DFT results

Q: What does HSEsol give for Ba$_2$InVO$_6$ (barium indium vanadium oxide) (space group P4/mmm)?
A: The theoretical band gap is 0.00 eV.

Task: estimate the PBE result for TiWSi$_4$ (titanium tungsten silicide) (space group Amm2) (under biaxial strain of -1.2% in the (001) plane).
Answer: density of states within about 0.2 eV of the Fermi level 0.599 states/eV per atom, energy relative to the unstrained cell 3.788 meV/atom and mean in-plane stress, positive in tension -3.178 GPa

Q: What does LDA give for Cu3Au-type ScIr$_3$?
A: The density of states within about 0.2 eV of the Fermi level is 1.017 states/eV per atom and the mean Fermi velocity is 4.072 10⁵ m/s.

Task: estimate the PBE+D3(BJ) result for W3TaSe4Te4 (space group Pmm2).
Answer: density 9.614 g/cm³, mean distance to the nearest neighbour 2.603 Å, lattice constant a 3.425 Å, lattice constant b 13.23 Å, lattice constant c 5.942 Å and mean distance from the Ta site to its 6 nearest neighbours 2.643 Å